Computed values

crystal & symmetry & method & largest atom-resolved magnetic moment [Bohr magnetons] & volume magnetization μ_0M [T] & absolute DOS spin polarization at E_F [%] & magnetic energy difference ΔE = E_other − E_FM (lowest-energy other order) [meV per magnetic atom] \\
\hline
Re7MnB16 & P-6m2 & r2SCAN meta-GGA & 1.14 & 0.00 & 0.00 & -39 \\